DFT results

hybrid DFT (HSE06) run on sinoite (N2OSi2), P on the Si site, total spin moment of 1 μB in the 0 charge state and 0 μB in the -1 charge state (remark: one charge is never the lowest (negative U); it has rearranged away from the named sites) finished: (0/−) defect level above the top of the valence band = 3.93 eV, (0/−) defect level below the bottom of the conduction band = 2.66 eV
rev-vdW-DF2 run on the reaction Zr(CH3)Br3* → ZrBr3* + CH3* on Al-terminated D023-ZrAl3(110) (remark: the saddle has no imaginary mode on a rigid slab) finished: zirconium-carbon distance in the activated complex (bond being broken) = 4.00 Å, net Bader charge of the adsorbate at the transition state = -1.34 e, ΔZPE‡ (forward) = -0.04 eV
DFT (r2SCAN) run on Al3Ta (No. 139), D022 structure, shear on (001) along [010] at a constant hydrostatic tension of 2 GPa, all other stress components relaxed, stress and strain measured from the hydrostatic state finished: separation of the tantalum–aluminum neighbours most extended by the load when sheared to 0% strain = 2.875 Å, separation of the tantalum–aluminum neighbours most extended by the load when sheared to 1.4% strain = 2.897 Å, separation of the tantalum–aluminum neighbours most extended by the load when sheared to 3.5% strain = 2.933 Å, separation of the tantalum–aluminum neighbours most extended by the load when sheared to 7% strain = 2.998 Å, separation of the tantalum–aluminum neighbours most extended by the load when sheared to 10.5% strain = 3.072 Å, separation of the tantalum–aluminum neighbours most extended by the load when sheared to 14% strain = 3.154 Å
r²SCAN+rVV10 run on bare α-Al2O3(0001), reaction SiH2Cl2 → SiH2Cl* + Cl* (dissociative adsorption), A_cell = 1.37 nm² finished: TS bond length of the new Si-O bond = 2.12 Å, TS bond length of the new Cl-Al bond = 2.28 Å, saddle-point distance R(Si···Cl) of the bond broken in the reaction = 2.19 Å
HISS + one-dimensional multiphonon theory with HSE06 coupling run on diamond-cubic Ge (Fd-3m), vacancy of Ge next to a vacancy of Ge, net spin 2 μB at charge -2 and 1 μB at charge -3 (remark: the spin is unsure; a lower electronic state was found; a real capture probably passes through an excited state; other routes probably dominate; such values missed their lab check badly, and real capture can be far faster) finished: electron capture cross-section σn at room temperature via direct multiphonon emission, defect charge q = -2 before capture = 1.3e-19 cm²
DFT (r2SCAN) run on amorphous Ga2O3, O atom (bonded to 3 Ga at 1.82 to 2.13 Å), defect-free, melt-quenched sample 8 (remark: such values missed their lab check; a learned potential made the glass) finished: nuclear quadrupole coupling constant C_Q of ¹⁷O = 6.20 MHz, EFG asymmetry parameter η = 0.47
TASK on r²SCAN geometries run on BP (space group F-43m) doped with 6.7×10²⁰ cm⁻³ Ge occupying 1.56% of the B sublattice, periodic charge-neutral doping, pristine r2SCAN lattice constants, SOC not included (remark: not checked against measurements) finished: Fermi energy referenced to the CBM (RBA, dopant-free host, same electron density) = 0.199 eV, Fermi-level density of states N(EF) for the same number of electrons in rigid host bands = 4.9e+21 per eV per cm³
HSE06 ΔSCF on r²SCAN+rVV10 geometries run on hydroxylated anatase TiO2(001) surface (4.7 terminal OH/nm²), surface Ti atom (bonded to 5 O, and to Cl of the adsorbate; 1.6 Å below the adsorbate-free surface's top heavy atom; one of 2 alike) beside intact adsorbed SiHCl3, at a coverage of 0.78/nm² (remark: its lab check passed, but had no case like this; the real surface's full reconstruction is left out; its calibration, in a metal, may not carry over; less sure for a transition metal in a compound) finished: binding energy Eb of the titanium 2p3/2 level with respect to the vacuum level of the surface without adsorbates (calibrated to one measured line) = 463.75 eV
PBEsol on HSE06 geometries run on HfO2 (No. 29), Ti on the Hf site, charge -1, spin 1/2, about C1 symmetry, nucleus: O with 2 Hf at 2.02 to 2.10 Å and 1 Ti at 2.10 Å, 2.1 Å from the atom with the most spin (remark: the electron may be partly the host's own) finished: isotropic part of the ¹⁷O hyperfine tensor = 3.40 MHz, anisotropic part b of the ¹⁷O hyperfine interaction (A∥ = a_iso + 2b) = -1.47 MHz, quadrupolar coupling constant χ of oxygen-17 = 1.32 MHz, Voronoi atomic spin population ρ = 0.010 electrons
DFT (PBEsol) run on Al3Pd2 (No. 164), complex of a missing Al atom and O in an interstitial position, Al vacancy at Wyckoff 1a (remark: not checked against measurements; a lower pair with a displaced host atom isn't counted; only metastable, as the same atoms are lower as a pair) finished: relative formation energy of O (most stable site = 0) under extreme Pd-rich conditions, at which a native defect forms at no energy cost = 2.38 eV, relative formation energy of O (most stable site = 0) under extreme Al-rich conditions, at which a native defect forms at no energy cost = 3.48 eV, formation energy relative to the most stable O site, at the midpoint of the chemical potential range = 2.72 eV
ωB97M-V/SMD//B3LYP-D4 run on intermediate in the aqueous cleavage of the Si-C bond of SiF3-CF3 (a cluster model of a low-k film, as made or after a plasma) by HF, 3 further explicit waters, etchant at 1 mol/L, associative path; at this point: adduct finished: Wiberg bond index (WBI) for the Si-C bond to the departing group = 0.63, central Si atomic charge (IAO) = 1.95 e, charge of the departing C atom in the intrinsic atomic orbital basis = 0.54 e
rev-vdW-DF2 run on (110)-oriented silicon with hydrogen surface termination outside the reaction site, band of the Si-H stretch of SiH bonded to two Cl and Ge (one mode per cell) at the reacting site after the step SiHCl3(g) → SiHCl2* + Cl* (at two bonded surface atoms (bare Ge and bare Ge)), 1.3 nm² per periodic cell (remark: not checked against measurements; the product may have lower forms) finished: IR intensity per cell from the dynamic dipole normal to the surface = 0.0 km/mol